Simulation summary

Compound; Symmetry; Functional; Result
YAgTeSe; P2₁, no. 4; r2SCAN+rVV10; "band centre from the valence band top (filled shells, Te 5p) -2.63 eV; electrons per atom (filled shells, Se 4p) 4.8; band centre from the valence band top (filled shells, Se 4p) -3.23 eV"
BaPb₅Br₁₂; C2/m, no. 12; r2SCAN+rVV10; band centre from the valence band top (filled shells, Br 4p) -1.61 eV
Rb4NaTl3Br8; R-3m; r2SCAN+rVV10; band centre from the valence band top (filled shells, Br 4p) -1.32 eV
LiAgSb₂Se₄; P2/m, no. 10; r2SCAN; band centre from the valence band top (filled shells, Se 4p) -3.33 eV
CsPaS₃; Pm3̄m, no. 221; r2SCAN+rVV10; band centre from the valence band top (filled shells, S 3p) -1.89 eV
TlV₅Se₈; Cm, no. 8; r2SCAN; band centre from the valence band top (filled shells, Se 4p) -3.29 eV
Ba4Cr2TaS9; P321; r2SCAN; band centre from the valence band top (filled shells, S 3p) -3.69 eV
InTe; P6₃/mmc, no. 194; r2SCAN+rVV10; band centre from the valence band top (filled shells, Te 5p) -2.73 eV
AuAlCr₄S₈; F4̄3m, no. 216; r2SCAN; band centre from the valence band top (filled shells, S 3p) -3.36 eV
BaLaCuTe₂S; Cmcm, no. 63; r2SCAN+rVV10; band centre from the valence band top (filled shells, S 3p) -3.06 eV
Bi₄MnSe₇; Cm, no. 8; r2SCAN+rVV10; band centre from the valence band top (filled shells, Se 4p) -2.54 eV
Ba₂Zr₆BCl₁₇; I4/m, no. 87; r2SCAN+rVV10; band centre from the valence band top (filled shells, Cl 3p) -4.40 eV
ZnGa₂SeS₃; P1, no. 1; r2SCAN; "band centre from the valence band top (filled shells, Se 4p) -2.07 eV; electrons per atom (filled shells, S 3p) 4.7; band centre from the valence band top (filled shells, S 3p) -2.49 eV"
Ga2PoSe4; I4/m; r2SCAN+rVV10; band centre from the valence band top (filled shells, Se 4p) -2.80 eV
PtGeSe₃; C2/m, no. 12; r2SCAN+rVV10; band centre from the valence band top (filled shells, Se 4p) -3.26 eV
CsRb₂PuBr₆; P2₁/c, no. 14; r2SCAN+U; "band centre from the valence band top (filled shells, Pu 5f) -0.56 eV; electrons per atom (filled shells, Br 4p) 5.5; band centre from the valence band top (filled shells, Br 4p) -1.89 eV"
Sb₂TeS₂; R3m, no. 160; r2SCAN+rVV10; "band centre from the valence band top (filled shells, Te 5p) -2.63 eV; electrons per atom (filled shells, S 3p) 4.6; band centre from the valence band top (filled shells, S 3p) -3.10 eV"
KAc5Se8; I-4; r2SCAN+rVV10; band centre from the valence band top (filled shells, Se 4p) -1.58 eV
CuInTi₄Se₈; R3m, no. 160; r2SCAN; "band centre from the valence band top (filled shells, Ti 3d) -2.17 eV; electrons per atom (filled shells, Se 4p) 4.7; band centre from the valence band top (filled shells, Se 4p) -3.39 eV"
Li₂AgAsSe₄; I4̄, no. 82; r2SCAN+rVV10; band centre from the valence band top (filled shells, Se 4p) -2.13 eV
RbGa₂I₈; C2/m, no. 12; r2SCAN+rVV10; band centre from the valence band top (filled shells, I 5p) -1.68 eV
Rb5AsSe4Cl2; Amm2; r2SCAN+rVV10; "band centre from the valence band top (filled shells, Se 4p) -1.34 eV; electrons per atom (filled shells, Cl 3p) 5.8; band centre from the valence band top (filled shells, Cl 3p) -2.60 eV"
BaLaAuTe₃; P2₁/m, no. 11; r2SCAN+rVV10; "band centre from the valence band top (filled shells, Au 5d) -3.89 eV; electrons per atom (filled shells, Te 5s) 1.8; band centre from the valence band top (filled shells, Te 5s) -10.76 eV; electrons per atom (filled shells, Te 5p) 4.8; band centre from the valence band top (filled shells, Te 5p) -2.27 eV"
Cs3Pb2I7; I4/mmm; r2SCAN+rVV10; band centre from the valence band top (filled shells, I 5p) -1.64 eV
CsEuBi; P4/nmm; r2SCAN+rVV10; "band centre from the valence band top (filled shells, Bi 6s) -10.19 eV; electrons per atom (filled shells, Bi 6p) 4.1; band centre from the valence band top (filled shells, Bi 6p) -1.61 eV"
MnNpI6; P-31m; r2SCAN+U+rVV10; band centre from the valence band top (filled shells, I 5p) -1.63 eV
CsSrGaSe₃; Cmcm, no. 63; r2SCAN+rVV10; band centre from the valence band top (filled shells, Se 4p) -1.53 eV
Rb6SnBr8; R-3; r2SCAN+rVV10; band centre from the valence band top (filled shells, Br 4p) -1.59 eV
KTl₂PbCl₅; Cmc2₁, no. 36; r2SCAN+rVV10; "band centre from the valence band top (filled shells, Pb 6s) -6.14 eV; electrons per atom (filled shells, Pb 6p) 1.3; electrons per atom (filled shells, Cl 3p) 5.5; band centre from the valence band top (filled shells, Cl 3p) -1.85 eV"
CuInSb₂Se₅; Cmc2₁, no. 36; r2SCAN+rVV10; "band centre from the valence band top (filled shells, Sb 5s) -8.94 eV; electrons per atom (filled shells, Sb 5p) 2.5; electrons per atom (filled shells, Se 4p) 4.5; band centre from the valence band top (filled shells, Se 4p) -3.17 eV"
Ac₆CrGe₂S₁₄; P1, no. 1; r2SCAN+rVV10; "band centre from the valence band top (filled shells, Ge 4s) -11.28 eV; electrons per atom (filled shells, Ge 4p) 2.2; electrons per atom (filled shells, S 3p) 4.6; band centre from the valence band top (filled shells, S 3p) -3.37 eV"
Ag6SbAsS6; R3; r2SCAN; "band centre from the valence band top (filled shells, As 4s) -11.10 eV; electrons per atom (filled shells, As 4p) 2.8; electrons per atom (filled shells, S 3p) 4.7; band centre from the valence band top (filled shells, S 3p) -3.60 eV"